Calculated properties

Pd2LiB (Amm2) | DFT (r2SCAN) | V/N 12 Å³ per atom